Compound	Theory	Remark	Result	experiment
hexagonal Ho (0001) covered by cubic NiAl (110)	r²SCAN+rVV10	-	work of separation W_sep 3.00 J/m^2; minimum interfacial distance 2.68 Å; contact potential difference Φ(NiAl) − Φ(Ho) 1.52 eV	-
Sb (0001)/PbO (001) (litharge type) interface	r²SCAN+rVV10	this method failed a lab check: a work of adhesion's change between two substrates	work of separation W_sep 0.34 J/m^2; work of adhesion (limited to the metal's work of cohesion) 0.34 J/m^2	-
orthorhombic NiGe (001) covered by fcc Cu (100)	r²SCAN+rVV10	-	work of separation W_sep 2.74 J/m^2; minimum interfacial distance 2.29 Å; contact potential difference Φ(Cu) − Φ(NiGe) 0.04 eV	-
P-31m Ta2N(10-10) on Pm-3n Nb3Au(110)	r²SCAN+rVV10	-	work of separation W_sep 4.73 J/m^2; minimum interfacial distance 2.11 Å; contact potential difference Φ(Ta2N) − Φ(Nb3Au) 0.09 eV	-
half-Heusler NdPdBi (110) covered by monoclinic As2Se3 (010)	r²SCAN+rVV10	-	work of separation W_sep 0.95 J/m^2; minimum interfacial distance 2.50 Å; interface dipole Δ 0.96 eV	-
rhombohedral perovskite PrAlO3 (10-14) covered by monoclinic SrNb2O6 (010)	r²SCAN+rVV10	-	work of separation W_sep 1.87 J/m^2; minimum interfacial distance 1.83 Å; interface dipole Δ -0.78 eV	-
P6/mmm YSi2(11-20) on P-3m1 PtTe2(0001)	r²SCAN+rVV10	-	work of separation W_sep 0.74 J/m^2; minimum interfacial distance 3.03 Å; contact potential difference Φ(YSi2) − Φ(PtTe2) -0.64 eV	-
Ni(001) on Al2O3(01−12) (corundum structure)	r²SCAN+rVV10	this method failed a lab check: a work of adhesion's change between two substrates	work of separation W_sep 1.61 J/m^2; work of adhesion (limited to the metal's work of cohesion) 1.61 J/m^2; wetting angle θ 117 deg	Ni on Al2O3: work of adhesion = 0.518 J/m² (polycrystal, sintered at 1400 C in Ar)
tetragonal Sr3SiO5 (110) covered by orthorhombic SrGd2O4 (001)	r²SCAN+rVV10	-	work of separation W_sep 1.12 J/m^2; minimum interfacial distance 2.37 Å; interface dipole Δ 1.14 eV	-
R-3 ZnTiO3(10-14) on I4/mmm Ba2HfS4(001)	r²SCAN+rVV10	-	work of separation W_sep 0.75 J/m^2; minimum interfacial distance 2.38 Å; interface dipole Δ 1.47 eV	-
cubic Pd3Sn (100) covered by cubic YSe (100)	r²SCAN+rVV10	-	work of separation W_sep 2.64 J/m^2; minimum interfacial distance 2.92 Å; contact potential difference Φ(YSe) − Φ(Pd3Sn) -2.27 eV	-
tetragonal AlInP2 (100) [zincblende (110)] covered by orthorhombic Ir2Si (100)	r²SCAN+rVV10	this method failed a lab check: work of separation	work of separation W_sep 3.28 J/m^2	-
Fddd Sc2Te3(001) on R-3c AlF3(10-14)	r²SCAN+rVV10	-	work of separation W_sep 0.83 J/m^2; minimum interfacial distance 2.14 Å; interface dipole Δ -1.47 eV	-
trigonal BaSb2O6 (10-11) covered by β-Ta2N (10-10)	r²SCAN+rVV10	this method failed a lab check: work of separation	work of separation W_sep 3.49 J/m^2	-
cubic CaO (100) covered by tetragonal Zr3GeO8 (001)	r²SCAN+rVV10	-	work of separation W_sep 0.96 J/m^2; minimum interfacial distance 2.38 Å; interface dipole Δ 0.79 eV	-
cubic CdS (110) covered by cubic antiperovskite Ca3PN (110)	r²SCAN+rVV10	-	work of separation W_sep 1.22 J/m^2; minimum interfacial distance 2.20 Å; interface dipole Δ -2.74 eV	-
Cmcm ScGe2(021) on P4/mmm TiAl(110)	r²SCAN+rVV10	-	work of separation W_sep 2.85 J/m^2; minimum interfacial distance 2.52 Å; contact potential difference Φ(ScGe2) − Φ(TiAl) 0.49 eV	-
orthorhombic GeS (100) covered by trigonal SrMg2As2 (10-11)	r²SCAN+rVV10	-	work of separation W_sep 0.58 J/m^2; minimum interfacial distance 2.54 Å; interface dipole Δ -0.62 eV	-
rhombohedral BaTiO3 (11-20) covered by cubic Ge (110)	r²SCAN+rVV10	-	work of separation W_sep 1.18 J/m^2; minimum interfacial distance 1.90 Å; interface dipole Δ 1.37 eV	-
R-3c AlF3(10-14) on I-42d ZnSnAs2(110)	r²SCAN+rVV10	-	work of separation W_sep 0.64 J/m^2; minimum interfacial distance 2.08 Å; interface dipole Δ 1.64 eV	-
I-4 Ni3P(110) on F-43m GaP(110)	r²SCAN+rVV10	this method failed a lab check: work of separation	work of separation W_sep 1.52 J/m^2	-
monoclinic Ag2SiS3 (001) covered by cubic ErSb (100)	r²SCAN+rVV10	this method failed a lab check: work of separation	work of separation W_sep 0.58 J/m^2	-
Pbam Ti9Se2(010) on I4/mmm Ba4Sb2O(001)	r²SCAN+rVV10	this method failed a lab check: work of separation	work of separation W_sep 0.94 J/m^2	-
cubic AlAs (110) covered by cubic Mo3Si (110)	r²SCAN+rVV10	this method failed a lab check: work of separation	work of separation W_sep 3.02 J/m^2	-